compound, space group, method, formation energy [eV/atom]
YLiTe2, #166, PET-OMAD-S (machine-learned potential), -1.32